Computed values

FeTe2Zn (space group #115); rev-vdW-DF2 (remark: doubtful); density of states within about 0.4 eV of the Fermi level: 0.808 states/eV per atom
MnPtTe2 (space group #164), +1.5% uniaxial strain along [11-20]; DFT-PBE; density of states within about 0.4 eV of the Fermi level: 0.648 states/eV per atom; largest spin moment on one atom: 3.607 μB; energy relative to the unstrained cell: 0.138 meV/atom; uniaxial stress, positive in tension: 0.395 GPa
As5In4NSbSc (space group #156); AM05; density of states within about 0.4 eV of the Fermi level: 0.174 states/eV per atom
ReS2Se2W (space group #6), +4.5% biaxial strain in the (001) plane, other dimensions held; PBE+D3(BJ) (remark: doubtful: the average over energy may be far from the value at the Fermi level itself, and can even change the other way); density of states within about 0.4 eV of the Fermi level: 0.426 states/eV per atom
ordered Si3.5Ge1.5C2 (space group #160), at 3 GPa; DFT-r2SCAN; density of states within about 0.4 eV of the Fermi level: 0.223 states/eV per atom
W2MoReS8 (space group P3m1), at 2 GPa; GFN1-xTB (tight binding) (remark: doubtful: it relaxed to a cell whose proportions differ from the given one's by over 8%); density of states within about 0.4 eV of the Fermi level: 0.221 states/eV per atom
ordered Hf0.875Zr0.125C (space group #12); DFT-PBEsol; density of states within about 0.4 eV of the Fermi level: 0.147 states/eV per atom
LiGaTe2 (lithium gallium ditelluride) (space group #123); DFT-PBEsol; density of states within about 0.4 eV of the Fermi level: 0.379 states/eV per atom
oP10-iron tetraboride; rev-vdW-DF2; density of states within about 0.4 eV of the Fermi level: 0.363 states/eV per atom
Mo3S5Se3Ta (space group #6), +0.75% uniaxial strain along [001]; DFT-r2SCAN; density of states within about 0.4 eV of the Fermi level: 0.216 states/eV per atom
FeMgO2 (space group #12); revPBE (remark: not the ground state; doubtful); density of states within about 0.4 eV of the Fermi level: 0.565 states/eV per atom
Pt5Ni3Si8 (space group Pm), at 4.5 GPa; DFT-r2SCAN; density of states within about 0.4 eV of the Fermi level: 0.259 states/eV per atom
MnPt (platinum manganese) (space group #123); DFT (LDA); density of states within about 0.4 eV of the Fermi level: 0.641 states/eV per atom; largest spin moment on one atom: 3.350 μB; vs lab value: ordered moment = 4.3 μB (for Mn, neutron diffraction)
Ge3Pt2 (space group #62), +2.4% uniaxial strain along [001], other dimensions held; DFT-r2SCAN; density of states within about 0.4 eV of the Fermi level: 0.266 states/eV per atom; energy relative to the unstrained cell: 7.436 meV/atom; uniaxial stress, positive in tension: 5.726 GPa
AsClTa (space group #187), P-6m2 order with 33% unlike pairs; DFT (LDA); density of states within about 0.4 eV of the Fermi level: 0.480 states/eV per atom
O12Ta5 (space group #5); DFT-PBEsol; density of states within about 0.4 eV of the Fermi level: 0.260 states/eV per atom
NbP3Ta2 (space group #189); DFT-PBEsol; density of states within about 0.4 eV of the Fermi level: 0.212 states/eV per atom
perovskite O3SrV, no spin; DFT (LDA); density of states within about 0.4 eV of the Fermi level: 0.310 states/eV per atom; energy relative to the ferromagnetic start: 0.00 meV per V atom
BMo2PW2 (space group #4), +1% uniaxial strain along [100]; optB88-vdW; density of states within about 0.4 eV of the Fermi level: 0.560 states/eV per atom
Bi2HfSb2Sr (space group #39); WC; density of states within about 0.4 eV of the Fermi level: 0.521 states/eV per atom
ordered W0.5Mo0.5N (space group #156), +3% shear strain between [1-100] and [11-20]; DFT-r2SCAN; density of states within about 0.4 eV of the Fermi level: 0.359 states/eV per atom; energy relative to the unstrained cell: 5.860 meV/atom; shear stress: 6.244 GPa
Hf4SSe6Te (space group #156); PBE+D3(BJ); density of states within about 0.4 eV of the Fermi level: 0.138 states/eV per atom
TaRu6N7 (space group R-3); DFT-PBEsol (remark: doubtful: the average over energy may be far from the value at the Fermi level itself, and can even change the other way); density of states within about 0.4 eV of the Fermi level: 0.500 states/eV per atom
NbO4V (space group #113); DFT-PBEsol; density of states within about 0.4 eV of the Fermi level: 0.401 states/eV per atom; spin polarisation near the Fermi level: 86.34 %; largest spin moment on one atom: 1.359 μB
Mo5N7W2 (space group #187); rev-vdW-DF2; density of states within about 0.4 eV of the Fermi level: 0.565 states/eV per atom
CGe7Si8 (space group #38), +2% uniaxial strain along [100]; DFT-PBE; density of states within about 0.4 eV of the Fermi level: 0.068 states/eV per atom
Co2Ni5Al7 (space group P2/m), +2.4% biaxial strain in the (010) plane; DFT (LDA); density of states within about 0.4 eV of the Fermi level: 0.479 states/eV per atom; energy relative to the unstrained cell: 9.352 meV/atom; mean in-plane stress, positive in tension: 5.875 GPa
Al2GaNi9 (space group #123), +1% uniaxial strain along [100]; DFT (LDA) (remark: doubtful); density of states within about 0.4 eV of the Fermi level: 0.898 states/eV per atom; spin polarisation near the Fermi level: -11.94 %
CHfN2Zr2 (space group #5); DFT (LDA); density of states within about 0.4 eV of the Fermi level: 0.273 states/eV per atom
ReSiTa (space group #46), +1.5% biaxial strain in the (100) plane; DFT-r2SCAN; density of states within about 0.4 eV of the Fermi level: 0.434 states/eV per atom; energy relative to the unstrained cell: 7.609 meV/atom; mean in-plane stress, positive in tension: 5.133 GPa
La4PbSb2 (space group #122); SCAN (remark: doubtful: the average over energy may be far from the value at the Fermi level itself, and can even change the other way); density of states within about 0.4 eV of the Fermi level: 0.831 states/eV per atom
Fe3Mo3Si6Zr (space group #35); AM05 (remark: not the ground state); density of states within about 0.4 eV of the Fermi level: 0.692 states/eV per atom; spin polarisation near the Fermi level: -15.44 %; largest spin moment on one atom: 1.961 μB